{"compound": "magnesium metasilicate", "space_group": "C2/m", "experimental value": "MgSiO3 (enstatite, Pbca): Debye temperature = 719 K; MgSiO3 (perovskite, Pnma): transverse speed of sound = 6.69 km/s (298 K, isotropic average)", "method": "DFT (PBEsol)", "transverse elastic wave velocity in the polycrystal [km s⁻¹]": 5.029, "Debye temperature derived from elastic moduli [K]": 769.6}
{"compound": "Mg₄Co₃PtSb₄", "space_group": "P4̄3m", "method": "PET-OMat-S (machine-learned potential)", "transverse elastic wave velocity in the polycrystal [km s⁻¹]": 2.382, "Debye temperature derived from elastic moduli [K]": 295.4}
{"compound": "Ag₄Zn₂InGa", "space_group": "Cmmm", "method": "PET-MAD-S 1.6 (machine-learned potential)", "transverse elastic wave velocity in the polycrystal [km s⁻¹]": 1.162, "Debye temperature derived from elastic moduli [K]": 152.4}
{"compound": "Sc₆Co₃InGa₂", "space_group": "Cmmm", "method": "PET-OMat-S (machine-learned potential)", "transverse elastic wave velocity in the polycrystal [km s⁻¹]": 3.110, "Debye temperature derived from elastic moduli [K]": 394.7}
{"compound": "NaAlS₂", "space_group": "C2/c", "method": "DFT-LDA", "remark": "doubtful: it relaxed to a cell whose proportions differ from the given one's by over 8%", "transverse elastic wave velocity in the polycrystal [km s⁻¹]": 2.697, "Debye temperature derived from elastic moduli [K]": 329.1}
{"compound": "GaAl₂As₂Sb", "space_group": "I4̄m2", "method": "DFT (PBEsol)", "transverse elastic wave velocity in the polycrystal [km s⁻¹]": 2.847, "Debye temperature derived from elastic moduli [K]": 322.8}
{"compound": "CdHg₂ZnTe₄", "space_group": "Amm2", "method": "Stillinger-Weber (force field)", "transverse elastic wave velocity in the polycrystal [km s⁻¹]": 1.577, "Debye temperature derived from elastic moduli [K]": 165.2}
{"compound": "In₄P₃As", "space_group": "P3m1", "method": "PBEsol+D3", "transverse elastic wave velocity in the polycrystal [km s⁻¹]": 2.436, "Debye temperature derived from elastic moduli [K]": 273.8}
{"compound": "InAl₄As₄Sb", "space_group": "R3m", "method": "DFT-LDA", "transverse elastic wave velocity in the polycrystal [km s⁻¹]": 2.892, "Debye temperature derived from elastic moduli [K]": 329.8}
{"compound": "Mn₂FeCo₃Si₆", "space_group": "C2/m", "method": "PET-OMat-S (machine-learned potential)", "transverse elastic wave velocity in the polycrystal [km s⁻¹]": 3.846, "Debye temperature derived from elastic moduli [K]": 581.3}
{"compound": "Al3PAsSb", "space_group": "P3m1", "method": "r2SCAN meta-GGA", "transverse elastic wave velocity in the polycrystal [km s⁻¹]": 3.427, "Debye temperature derived from elastic moduli [K]": 392.3}
{"compound": "Mo8CrW", "space_group": "P-1", "method": "PET-OMat-S (machine-learned potential)", "transverse elastic wave velocity in the polycrystal [km s⁻¹]": 3.210, "Debye temperature derived from elastic moduli [K]": 428.9}
{"compound": "HgMgZnS₂Se", "space_group": "Pm", "method": "MACE-MPA-0+D3(BJ) (machine-learned potential)", "transverse elastic wave velocity in the polycrystal [km s⁻¹]": 1.718, "Debye temperature derived from elastic moduli [K]": 201.4}
{"compound": "TaNbGaB", "space_group": "Cm", "method": "PET-OMat-S (machine-learned potential)", "transverse elastic wave velocity in the polycrystal [km s⁻¹]": 3.097, "Debye temperature derived from elastic moduli [K]": 412.6}
{"compound": "Zn₆S₅O", "space_group": "Pm", "method": "MACE-MPA-0 (machine-learned potential)", "transverse elastic wave velocity in the polycrystal [km s⁻¹]": 2.708, "Debye temperature derived from elastic moduli [K]": 339.7}
{"compound": "MnFe2Al3", "space_group": "P4/mmm", "method": "DFT (PBEsol)", "transverse elastic wave velocity in the polycrystal [km s⁻¹]": 4.166, "Debye temperature derived from elastic moduli [K]": 604.8}
{"compound": "WNi₃Pt", "space_group": "Cm", "method": "PET-OMat-S (machine-learned potential)", "transverse elastic wave velocity in the polycrystal [km s⁻¹]": 2.524, "Debye temperature derived from elastic moduli [K]": 360.9}
{"compound": "FeCo₂In₂Ga₂", "space_group": "Fmmm", "method": "SevenNet-l3i5 (machine-learned potential)", "transverse elastic wave velocity in the polycrystal [km s⁻¹]": 2.276, "Debye temperature derived from elastic moduli [K]": 304.8}
{"compound": "Ga₅AlP₂As₄", "space_group": "R3", "method": "GAM", "transverse elastic wave velocity in the polycrystal [km s⁻¹]": 3.179, "Debye temperature derived from elastic moduli [K]": 366.5}
{"compound": "Ti2TaNbCu8", "space_group": "C2/m", "method": "PET-OMat-S (machine-learned potential)", "transverse elastic wave velocity in the polycrystal [km s⁻¹]": 2.784, "Debye temperature derived from elastic moduli [K]": 388.5}
{"compound": "Mg₄CuAg₃Al₄", "space_group": "P2/m", "method": "EAM (force field)", "transverse elastic wave velocity in the polycrystal [km s⁻¹]": 2.487, "Debye temperature derived from elastic moduli [K]": 315.8}
{"compound": "Sc3Zr3Ru3CuPt2", "space_group": "Imm2", "method": "PET-OMat-S (machine-learned potential)", "transverse elastic wave velocity in the polycrystal [km s⁻¹]": 2.203, "Debye temperature derived from elastic moduli [K]": 284.4}
{"compound": "CsNaZrF₆", "space_group": "P312", "method": "DFT (PBEsol)", "transverse elastic wave velocity in the polycrystal [km s⁻¹]": 1.575, "Debye temperature derived from elastic moduli [K]": 190.9}
{"compound": "Sc₃Ir₃Rh₃Al₂Ga", "space_group": "Imm2", "method": "MACE-MPA-0 (machine-learned potential)", "transverse elastic wave velocity in the polycrystal [km s⁻¹]": 2.787, "Debye temperature derived from elastic moduli [K]": 374.9}
{"compound": "CsSnH", "space_group": "Ama2", "method": "DFT (PBEsol)", "transverse elastic wave velocity in the polycrystal [km s⁻¹]": 1.202, "Debye temperature derived from elastic moduli [K]": 125.1}
{"compound": "Ba2Sn3O8", "space_group": "C2/m", "method": "HISS", "transverse elastic wave velocity in the polycrystal [km s⁻¹]": 2.642, "Debye temperature derived from elastic moduli [K]": 351.2}
{"compound": "CuAgB₂S₄", "space_group": "I4̄", "method": "PET-OMAD-S (machine-learned potential)", "transverse elastic wave velocity in the polycrystal [km s⁻¹]": 3.163, "Debye temperature derived from elastic moduli [K]": 430.1}
{"compound": "Sr₄Se₃S", "space_group": "Pm3̄m", "method": "PET-OMat-S (machine-learned potential)", "transverse elastic wave velocity in the polycrystal [km s⁻¹]": 2.596, "Debye temperature derived from elastic moduli [K]": 274.1}
{"compound": "CuSn₂GaO₄", "space_group": "C2/m", "method": "DFT (PBEsol)", "transverse elastic wave velocity in the polycrystal [km s⁻¹]": 2.572, "Debye temperature derived from elastic moduli [K]": 354.1}
{"compound": "Sr₂CdAsSb", "space_group": "Cmc2₁", "method": "DFT (PBEsol)", "transverse elastic wave velocity in the polycrystal [km s⁻¹]": 2.109, "Debye temperature derived from elastic moduli [K]": 223.7}
{"compound": "Ga2Te2S", "space_group": "Cc", "method": "PET-OMat-S (machine-learned potential)", "transverse elastic wave velocity in the polycrystal [km s⁻¹]": 1.732, "Debye temperature derived from elastic moduli [K]": 180.7}
{"compound": "Sr₂PtCo₃", "space_group": "R3̄m", "method": "DFT (PBEsol)", "transverse elastic wave velocity in the polycrystal [km s⁻¹]": 1.988, "Debye temperature derived from elastic moduli [K]": 257.4}